Computed values

At the r2SCAN+rVV10 with PBEsol's Born charges and ε∞ level, a rutile TiO$_2$ supercell (16 formula units) with 1 Bi substituting for Ti and 1 F for O (lowest arrangement found, stress-free, space group Fmm2, the ideal rutile cell's axes a ≤ b, single domain at 0 K and fixed strain) (remark: this method missed its lab check; the rutile cell can't hold a distortion that may lower it; a very soft mode makes the permittivity uncertain along one axis; functionals disagree on whether it's polar; the cell is polar, so this may be a frozen ferroelectric's response; undoped rutile TiO2 comes out much too soft) shows a mean static relative permittivity of 312, an a-axis static dielectric constant of 258, a static dielectric tensor component ε$_{bb}$ of 258 and a static k value in the c direction of 421.
At the GGA-PBEsol level, Mg/Ta co-doped tetragonal HfO$_2$ (P42/nmc) with 3.12% Mg and 6.25% Ta on the cation sites (stress-free, one quasi-random Hf29Ta2MgO64 cell) (remark: the same calculation in r2SCAN+rVV10 missed its lab check; the tetragonal cell is distorted, and is tetragonal only on average; the cell is held, and may deform if free; functionals disagree widely) shows a tr(ε^S)/3 (static, relative) of 181.9, a lowest principal clamped static permittivity ε^S of 19.1, a median principal value of the static relative permittivity tensor, constant strain of 56.1 and a largest principal static dielectric constant at fixed strain of 470.5.
At the r²SCAN level, t-ZrO$_2$ (P42/nmc) co-doped on the anion sublattice with 1.56% N and 1.56% H (stress-free, Zr32O62NH cell) (remark: the same calculation in r2SCAN+rVV10 missed its lab check) shows a tr(ε^S)/3 (static, relative) of 54.9, a lowest principal clamped static permittivity ε^S of 18.7, a median principal value of the static relative permittivity tensor, constant strain of 69.7 and a largest principal static dielectric constant at fixed strain of 76.2.
According to r2SCAN+rVV10, tetragonal Hf$_{0.5}$Zr$_{0.5}$O$_2$:Se (P42/nmc), 1.56% anion-site substitution (stress-free, one quasi-random Hf16Zr16O63Se cell) (remark: this method missed its lab check; the tetragonal cell is distorted, and is tetragonal only on average) has a tr(ε^S)/3 (static, relative) of 63.7, a lowest principal clamped static permittivity ε^S of 18.9, a median principal value of the static relative permittivity tensor, constant strain of 60.6 and a largest principal static dielectric constant at fixed strain of 111.4.
According to r2SCAN+rVV10, monoclinic (P21/c) HfO2 with S on 1.56% of the anion sites (stress-free, Hf32O63S cell) has a tr(ε^S)/3 (static, relative) of 17.9, a lowest principal clamped static permittivity ε^S of 14.8, a median principal value of the static relative permittivity tensor, constant strain of 18.6 and a largest principal static dielectric constant at fixed strain of 20.5.
According to GGA-PBEsol, Sc,H-codoped t-ZrO$_2$ (P42/nmc) with 3.12% Sc on the cation sublattice and 1.56% H on the anion sublattice (stress-free, one quasi-random Zr31ScO63H cell) (remark: the same calculation in r2SCAN+rVV10 missed its lab check) has a tr(ε^S)/3 (static, relative) of 50.0, a lowest principal clamped static permittivity ε^S of 19.9, a median principal value of the static relative permittivity tensor, constant strain of 63.4 and a largest principal static dielectric constant at fixed strain of 66.7.
At the r2SCAN+rVV10 with PBEsol's Born charges and ε∞ level, perovskite-type SrZrO$_3$ co-doped on the Zr sublattice with 1 Ga and 1 Ta per 8 formula units (lowest arrangement found, stress-free, space group P-1, pseudocubic axes a ≤ b ≤ c, single domain at 0 K and fixed strain) (remark: this method missed its lab check) shows a mean static relative permittivity of 39.2, an a-axis static dielectric constant of 37.1, a static dielectric tensor component ε$_{bb}$ of 34.7 and a static k value in the c direction of 45.9.
According to r2SCAN+rVV10 with PBEsol's Born charges and ε∞, a perovskite (BaZrO$_3$)_8 cell with Gd occupying 2 of the Ba positions and 1 more left vacant (lowest arrangement found, stress-free, space group Pmm2, pseudocubic axes a ≤ b ≤ c, single domain at 0 K and fixed strain) (remark: this method missed its lab check; the cell is polar, so this may be a frozen ferroelectric's response) has a mean static relative permittivity of 30.9, an a-axis static dielectric constant of 29.2, a static dielectric tensor component ε$_{bb}$ of 30.5 and a static k value in the c direction of 33.1.
According to GGA-PBEsol, Ruddlesden-Popper Sr$_5$Ti$_4$O$_{13}$ with 2 La_Sr + 2 Al_Ti in a supercell of 2 formula units (lowest arrangement found, stress-free, space group P-1, the ideal Ruddlesden-Popper cell's axes a ≤ b, single domain at 0 K and fixed strain) (remark: the same calculation in r2SCAN+rVV10 missed its lab check; its symmetry isn't settled) has a mean static relative permittivity of 59.1, an a-axis static dielectric constant of 73.7, a static dielectric tensor component ε$_{bb}$ of 73.5 and a static k value in the c direction of 30.2.
At the r2SCAN+rVV10 with PBEsol's Born charges and ε∞ level, perovskite BaTiO3 with 1 Ce for Ti in 8 formula units (stress-free, space group R3m, pseudocubic axes a ≤ b ≤ c, single domain at 0 K and fixed strain) (remark: this method missed its lab check; the cell is polar, so this may be a frozen ferroelectric's response) shows a mean static relative permittivity of 30.8, an a-axis static dielectric constant of 30.8, a static dielectric tensor component ε$_{bb}$ of 30.8 and a static k value in the c direction of 30.8.
According to r²SCAN, lanthanum-doped HfO$_2$, monoclinic P21/c polymorph, 6.25% cation-site substitution, 1.56% of O sites vacant as compensation (clamped to the polar phase's (111) plane at +3% biaxial strain, in its own lowest orientation, one quasi-random Hf30La2O63 cell) (remark: not checked against measurements) has a tr(ε^S)/3 (static, relative) of 19.9, a static permittivity normal to the film at fixed strain, with its long axis at about 55° to the film's normal, its twofold axis at about 55° to the film's normal and the normal within its obtuse angle of 19.7, a mean optical dielectric constant of 4.63, a lowest principal clamped static permittivity ε^S of 16.5, a median principal value of the static relative permittivity tensor, constant strain of 20.2 and a largest principal static dielectric constant at fixed strain of 23.0.
According to r2SCAN+rVV10 with PBEsol's Born charges and ε∞, perovskite BaTiO3 with 1 La for Ba and 1 Li for Ba in 8 formula units (lowest arrangement found, stress-free, space group P4mm, pseudocubic axes a ≤ b ≤ c, single domain at 0 K and fixed strain) (remark: this method missed its lab check; a very soft mode makes the permittivity uncertain along one axis; functionals disagree over twofold along one direction; the cell is polar, so this may be a frozen ferroelectric's response) has a mean static relative permittivity of 1100, an a-axis static dielectric constant of 1640, a static dielectric tensor component ε$_{bb}$ of 1640 and a static k value in the c direction of 28.9.
At the r²SCAN level, Se-for-anion substituted Pca21 HfO$_2$, 1.56% of the anion sites (stress-free, Hf32O63Se cell) shows a tr(ε^S)/3 (static, relative) of 22.5, a long-axis (a) static dielectric constant, strain-clamped of 20.0, an ε$_{22}$(0), electronic plus ionic, at fixed strain of 24.5 and an ε$_c$ at fixed strain (static, polar axis) of 23.0.
According to r2SCAN+rVV10 with PBEsol's Born charges and ε∞, rock-salt MgO:(Al,N) with 1 Al_Mg and 1 N_O in 16 formula units (lowest arrangement found, stress-free, space group I4mm, pseudocubic axes a ≤ b ≤ c, single domain at 0 K and fixed strain) (remark: this method missed its lab check; r2SCAN+rVV10 misses the rise in permittivity seen in real (Be,Mg)O films) has a mean static relative permittivity of 10.7, an a-axis static dielectric constant of 10.5, a static dielectric tensor component ε$_{bb}$ of 10.8 and a static k value in the c direction of 10.8.
According to r2SCAN+rVV10, HfO$_2$ in the tetragonal P42/nmc structure with Ag replacing 6.25% of the cations, charge-balanced by vacancies on 4.69% of the O sites (stress-free, one quasi-random Hf30Ag2O61 cell) (remark: this method missed its lab check; the tetragonal cell is distorted, and is tetragonal only on average) has a tr(ε^S)/3 (static, relative) of 26.8, a lowest principal clamped static permittivity ε^S of 22.3, a median principal value of the static relative permittivity tensor, constant strain of 24.9 and a largest principal static dielectric constant at fixed strain of 33.1.
At the r2SCAN+rVV10 level, the tetragonal P42/nmc phase of Hf$_{0.5}$Zr$_{0.5}$O$_2$ with Al (3.12% of cation sites) and Gd (3.12% of cation sites), charge-balanced by vacancies on 1.56% of the O sublattice (stress-free, one quasi-random Hf15Zr15AlGdO63 cell) (remark: this method missed its lab check; functionals disagree widely) shows a tr(ε^S)/3 (static, relative) of 46.0, a lowest principal clamped static permittivity ε^S of 19.1, a median principal value of the static relative permittivity tensor, constant strain of 41.1 and a largest principal static dielectric constant at fixed strain of 77.7.
According to GGA-PBEsol, Sr:Hf$_{0.5}$Zr$_{0.5}$O$_2$, monoclinic P21/c, with Sr on 3.12% of cation sites, compensating V_O on 1.56% and uncompensated V_O on 1.56% of O sites (stress-free, one quasi-random Zr16Hf15SrO62 cell) (remark: not checked against measurements) has a tr(ε^S)/3 (static, relative) of 19.7, a mean optical dielectric constant of 5.35, a lowest principal clamped static permittivity ε^S of 16.1, a median principal value of the static relative permittivity tensor, constant strain of 20.7 and a largest principal static dielectric constant at fixed strain of 22.4.
At the r²SCAN level, monoclinic (P21/c) Hf0.75Zr0.25O2 with Mg on 6.25% of the cation sites and compensating vacancies on 3.12% of the O sites (stress-free, one quasi-random Hf23Zr7Mg2O62 cell) shows a tr(ε^S)/3 (static, relative) of 17.4, a lowest principal clamped static permittivity ε^S of 15.1, a median principal value of the static relative permittivity tensor, constant strain of 18.1 and a largest principal static dielectric constant at fixed strain of 19.1.
At the HSE06 level, Hf$_{0.5}$Zr$_{0.5}$O$_2$ in the tetragonal P42/nmc structure with Na replacing 6.25% of the cations, charge-balanced by vacancies on 4.69% of the O sites (stress-free, one quasi-random Hf15Zr15Na2O61 cell) (remark: the same calculation in r2SCAN+rVV10 missed its lab check; the tetragonal cell is distorted, and is tetragonal only on average; linear only in small fields) shows a tr(ε^S)/3 (static, relative) of 28.0, a lowest principal clamped static permittivity ε^S of 26.3, a median principal value of the static relative permittivity tensor, constant strain of 27.7 and a largest principal static dielectric constant at fixed strain of 30.0.
According to GGA-PBEsol, perovskite BaZrO3 with 1 Ba vacancy and 1 O vacancy in 8 formula units (lowest arrangement found, stress-free, space group Amm2, pseudocubic axes a ≤ b ≤ c, single domain at 0 K and fixed strain) (remark: the same calculation in r2SCAN+rVV10 missed its lab check) has a mean static relative permittivity of 40.3, an a-axis static dielectric constant of 39.0, a static dielectric tensor component ε$_{bb}$ of 39.0 and a static k value in the c direction of 42.8.
At the LDA level, neodymium-doped HfO$_2$, monoclinic P21/c polymorph, 6.25% cation-site substitution, 1.56% of O sites vacant as compensation (clamped to the polar phase's (001) plane at 0% biaxial strain, in its own lowest orientation, one quasi-random Hf30Nd2O63 cell) (remark: not checked against measurements) shows a tr(ε^S)/3 (static, relative) of 17.7, a strain-clamped static relative permittivity normal to the film, longest cell axis out of plane and unique twofold axis in plane of 14.9, a mean optical dielectric constant of 4.98, a lowest principal clamped static permittivity ε^S of 14.7, a median principal value of the static relative permittivity tensor, constant strain of 18.8 and a largest principal static dielectric constant at fixed strain of 19.7.
According to r2SCAN+rVV10 with PBEsol's Born charges and ε∞, a cell of 16 CaO formula units in the NaCl structure with 2 Mg substituting for Ca (one quasi-random cell, stress-free, space group Fmmm, pseudocubic axes a ≤ b ≤ c, single domain at 0 K and fixed strain) (remark: this method missed its lab check) has a mean static relative permittivity of 16.7, an a-axis static dielectric constant of 16.5, a static dielectric tensor component ε$_{bb}$ of 16.8 and a static k value in the c direction of 16.8.
At the r2SCAN+rVV10 level, calcium-doped tetragonal Hf$_{0.5}$Zr$_{0.5}$O$_2$ (P42/nmc), 3.12% of cation sites, with O vacancies on 1.56% (compensating) plus 1.56% (uncompensated) of O sites (stress-free, one quasi-random Zr16Hf15CaO62 cell) (remark: this method missed its lab check; functionals disagree widely) shows a tr(ε^S)/3 (static, relative) of 56.1, a lowest principal clamped static permittivity ε^S of 19.9, a median principal value of the static relative permittivity tensor, constant strain of 61.0 and a largest principal static dielectric constant at fixed strain of 87.5.
According to r2SCAN+rVV10, Gd–Ti co-doped polar o-phase Hf$_{0.5}$Zr$_{0.5}$O$_2$ (Pca2_1) with Gd on 6.25% and Ti on 3.12% of cation sites, compensated by vacancies on 1.56% of O sites (stress-free, one quasi-random Zr15Hf14Gd2TiO63 cell) has a tr(ε^S)/3 (static, relative) of 24.8, a long-axis (a) static dielectric constant, strain-clamped of 20.7, an ε$_{22}$(0), electronic plus ionic, at fixed strain of 25.4 and an ε$_c$ at fixed strain (static, polar axis) of 28.2.
According to HSE06, polar orthorhombic (Pca21) HfO2 with Sr on 3.12% of the cation sites and Ta on 6.25% of the cation sites (stress-free, one quasi-random Hf29Ta2SrO64 cell) has a tr(ε^S)/3 (static, relative) of 21.8, a long-axis (a) static dielectric constant, strain-clamped of 19.2, an ε$_{22}$(0), electronic plus ionic, at fixed strain of 24.0 and an ε$_c$ at fixed strain (static, polar axis) of 22.2.
According to r2SCAN+rVV10 with PBEsol's Born charges and ε∞, (Zn, La) co-substituted perovskite CaTiO$_3$ (1 Zn on Ti sites and 2 La on Ca sites per 8 formula units) (lowest arrangement found, stress-free, space group P1, pseudocubic axes a ≤ b ≤ c, single domain at 0 K and fixed strain) (remark: this method missed its lab check; the perovskite cell's tilts and polarity may come from its cation order; the cell is polar, so this may be a frozen ferroelectric's response; r2SCAN+rVV10 overestimates undoped CaTiO3's permittivity) has a mean static relative permittivity of 115, an a-axis static dielectric constant of 178, a static dielectric tensor component ε$_{bb}$ of 84.9 and a static k value in the c direction of 83.0.
According to r2SCAN+rVV10, Al,Mo-codoped polar orthorhombic Hf$_{0.5}$Zr$_{0.5}$O$_2$ (Pca2₁) with 12.5% Al and 6.25% Mo on the cation sites (stress-free, one quasi-random Hf13Zr13Al4Mo2O64 cell) has a tr(ε^S)/3 (static, relative) of 26.5, a long-axis (a) static dielectric constant, strain-clamped of 19.6, an ε$_{22}$(0), electronic plus ionic, at fixed strain of 29.3 and an ε$_c$ at fixed strain (static, polar axis) of 30.5.
At the r²SCAN level, terbium-doped Hf$_{0.5}$Zr$_{0.5}$O$_2$, monoclinic P21/c polymorph, 6.25% cation-site substitution, 1.56% of O sites vacant as compensation (stress-free, one quasi-random Hf15Zr15Tb2O63 cell) shows a tr(ε^S)/3 (static, relative) of 18.6, a lowest principal clamped static permittivity ε^S of 15.8, a median principal value of the static relative permittivity tensor, constant strain of 19.2 and a largest principal static dielectric constant at fixed strain of 20.8.
At the GGA-PBEsol level, tetragonal (P42/nmc) HfO2 with Ba on 3.12% of the cation sites and Ta on 6.25% of the cation sites (stress-free, one quasi-random Hf29Ta2BaO64 cell) (remark: the same calculation in r2SCAN+rVV10 missed its lab check; the tetragonal cell is distorted, and is tetragonal only on average) shows a tr(ε^S)/3 (static, relative) of 32.6, a lowest principal clamped static permittivity ε^S of 24.9, a median principal value of the static relative permittivity tensor, constant strain of 33.2 and a largest principal static dielectric constant at fixed strain of 39.6.
At the GGA-PBEsol level, Al,V-codoped polar orthorhombic ZrO$_2$ (Pca2₁) with 3.12% Al and 3.12% V on the cation sites (stress-free, one quasi-random Zr30AlVO64 cell) shows a tr(ε^S)/3 (static, relative) of 30.5, a long-axis (a) static dielectric constant, strain-clamped of 26.5, an ε$_{22}$(0), electronic plus ionic, at fixed strain of 32.3 and an ε$_c$ at fixed strain (static, polar axis) of 32.8.
According to r2SCAN+rVV10, La-V co-doped m-Hf$_{0.5}$Zr$_{0.5}$O$_2$ (P21/c), 9.38 cat% La and 9.38 cat% V (stress-free, one quasi-random Hf13Zr13La3V3O64 cell) has a tr(ε^S)/3 (static, relative) of 24.4, a lowest principal clamped static permittivity ε^S of 19.4, a median principal value of the static relative permittivity tensor, constant strain of 25.7 and a largest principal static dielectric constant at fixed strain of 28.2.
At the LDA level, Mg,Nb-codoped polar orthorhombic HfO$_2$ (Pca2₁) with 6.25% Mg and 12.5% Nb on the cation sites (stress-free, one quasi-random Hf26Nb4Mg2O64 cell) shows a tr(ε^S)/3 (static, relative) of 23.0, a long-axis (a) static dielectric constant, strain-clamped of 20.6, an ε$_{22}$(0), electronic plus ionic, at fixed strain of 25.3 and an ε$_c$ at fixed strain (static, polar axis) of 23.1.